First-principles data

Tl2Cu2SnSe4 in Fmm2, (110) surface, 8.0 Å film by HSE06 → ionization potential 5.89 eV
HfPt2S6 in R-3, sheet, 1 monolayer by vdW-DF3-opt1 → ionization potential 6.30 eV
(11-20)-oriented HgGa4As4S surface in R3m, 6.0 Å thin film by HSEsol → ionization potential 5.69 eV
(1 0 0)-oriented K2Sn3Te5 surface in C2/m, 6.8 Å thin film by r²SCAN → ionization potential 3.75 eV
(0 1 0)-oriented K2CdO2 surface in Pbcn, 9.2 Å thin film by HSE06 → ionization potential 4.01 eV
(11-20)-oriented BaV2F6 surface in P-31m, 11.0 Å thin film by HISS (remark: not the ground state) → ionization potential 5.32 eV
SbSeCl, I_Cl in a sheet, site fraction 1/12 by r2SCAN+D3(BJ) (remark: doubtful) → ionization potential 5.92 eV
(1 1 0)-oriented Tl2S2Te surface in Cmc21, 17.8 Å thin film by r2SCAN+rVV10 → ionization potential 4.57 eV
(1 0 0)-oriented Cs2NbSeCl5 surface in I4mm, 10.9 Å thin film by HSE06 → ionization potential 6.93 eV
LaPTe, (010) film, about 8 Å thick (on the ordered crystal's own axes), with Se for the outermost Te by r²SCAN → ionization potential 4.25 eV
(0 0 1)-oriented SrPtH4 surface in Immm, 14.0 Å thin film by PBEsol → ionization potential 5.83 eV
(0 0 1)-oriented CuGaOS surface in P21/c, 5.9 Å thin film by r2SCAN+SOC → ionization potential 5.88 eV
(1 0 0)-oriented Cs2SrSn2S4 surface in C2/m, 7.9 Å thin film by r²SCAN → ionization potential 4.82 eV
VNbO4 in Pbcn, (010) surface, 5.7 Å film by HSE06 → ionization potential 5.89 eV
(1 1 0)-oriented CaPtH4 surface in Immm, 12.0 Å thin film by HSE06 → ionization potential 6.02 eV
Cd5SSe4 in I-4, (100) surface, 4.8 Å film by HSE06 → ionization potential 6.54 eV
AlCl3 in R-3, sheet, 4 layers by rVV10 → ionization potential 7.99 eV
(1 0 0)-oriented CsRbPdSe2 surface in Imm2, 3.8 Å thin film by HSE06 → ionization potential 3.97 eV
Rb2K2BeAs2, (11-20) film, thickness: approx. 8 Å, indexing: ordered cell, substitution: Zn for outermost Be by SOGGA → ionization potential 2.75 eV
(0 0 1)-oriented orthorhombic perovskite lanthanum yttriate surface, 11.7 Å thin film by HISS → ionization potential 6.17 eV
(1 0 0)-oriented YSc2Sb3 surface in I4/mmm, 4.2 Å thin film by PBEsol → ionization potential 4.42 eV
(1 1 0)-oriented NaCdSbS3 surface in C2/c, 8.5 Å thin film by LAK → ionization potential 4.95 eV
Ga2TeSe in C2/m, sheet, layer count 3 by LDA → ionization potential 5.23 eV
BaZnO2 in Pnma, (100) surface, 14.9 Å film by HSE06 → ionization potential 3.75 eV
(1 1 0)-oriented chalcopyrite CdSnSb2 surface, 4.6 Å thin film by r²SCAN → ionization potential 5.14 eV
(0 1 0)-oriented Mg2GaGe surface in P21/m, 4.0 Å thin film by r2SCAN+SOC → ionization potential 3.97 eV
(11-20)-oriented zinc monoselenide surface in R3m, 4.0 Å thin film by LDA → ionization potential 6.03 eV [lab value: ZnSe (F-43m): ionisation energy 6.82 eV (vacuum-cleaved surface)]
Sn4GeS4Se6 in Cm, sheet, layer count 2 by MS0 → ionization potential 6.26 eV
RhPCl2, sheet by AM05 (remark: doubtful) → ionization potential 6.80 eV
MoTe2 in P-6m2, sheet, 2 layers by HSE06 → ionization potential 5.18 eV [lab value: MoTe2 (P63/mmc): ionisation energy 4.9 eV ((0001) face, photoemission)]
Sn2PtS6 in C2/m, sheet, layer count 2 by optB86b-vdW → ionization potential 6.43 eV
(11-20)-oriented CsKCd2Sb2 surface in P-3m1, 7.2 Å thin film by PBEsol+D3(BJ) → ionization potential 3.63 eV